When the (10-10) surface of AgCl in P63mc (14.5 Å film) is calculated with DFT-PBE (remark: doubtful: it includes the strain energy of another functional's geometry), the surface energy is 0.07 J/m². We ran SevenNet-l3i5 (machine-learned potential) on a (0001)-oriented Al2Mg surface in P-3m1 (21.5 Å thick layer) and found that its surface energy is 0.82 J/m². We ran DFT-PBE on a (11-20)-oriented PbSi2Ge3 surface in P3m1 (4.1 Å thick layer) and found that its surface energy is 0.66 J/m². We ran PET-OMat-S (machine-learned potential) on a (0001)-oriented ilmenite-type TiZnO3 surface in R-3 (18.4 Å thick layer) and found that its surface energy is 0.51 J/m². As measured, Ag (Fm-3m) has a mean surface energy of 1.14 J/m². When the (10-10) surface of hcp Ag in P63/mmc (7.4 Å film) is calculated with EAM (force field), the surface energy is 0.66 J/m². We ran MEAM (force field) on the (0001) surface of MnCo2 in P-3m1 (17.8 Å film) and found that its surface energy is 1.79 J/m². When a (100)-oriented BiNiP surface in Pca21 (9.0 Å thick layer) is calculated with DFT-r2SCAN (remark: doubtful: it includes the strain energy of another functional's geometry), the surface energy is 0.39 J/m². We ran DFT-PBEsol on the (010) surface of TiVSi4 in Amm2 (3.5 Å film) and found that its surface energy is 2.30 J/m². When the (11-20) surface of Al2PAs in R3m (7.9 Å film) is calculated with rSCAN (remark: doubtful: it includes the strain energy of another functional's geometry), the surface energy is 0.92 J/m². As measured, InAs (F-43m) has a surface energy of 0.43 J/m² (single crystal, (110) face, indentation). When a (10-10)-oriented wurtzite InAs surface (15.1 Å thick layer) is calculated with RPBE (remark: doubtful: it includes the strain energy of another functional's geometry), the surface energy is 0.34 J/m². We ran DFT-PBEsol on a (001)-oriented ZnMg2O3 surface in Immm (9.1 Å thick layer) (remark: doubtful: it includes the strain energy of another functional's geometry) and found that its surface energy is 2.15 J/m². When a (11-20)-oriented FeNi surface in R-3m (6.2 Å thick layer) is calculated with DFT-PBEsol, the surface energy is 2.61 J/m². We ran PET-OMAD-S (machine-learned potential) on a (010)-oriented Ta2AgLiTe6 surface in C2/m (7.3 Å thick layer) and found that its surface energy is 0.65 J/m². We ran DFT-PBEsol on a (001)-oriented Cu2Pt surface in I4/mmm (14.7 Å thick layer) and found that its surface energy is 1.86 J/m². When a (010)-oriented MoWTa2Si8 surface in Cmm2 (12.0 Å thick layer) is calculated with PET-OMAD-S (machine-learned potential), the surface energy is 2.22 J/m². We ran DFT-PBEsol on a (11-20)-oriented AlInMgO4 surface in R3m (4.9 Å thick layer) and found that its surface energy is 1.35 J/m².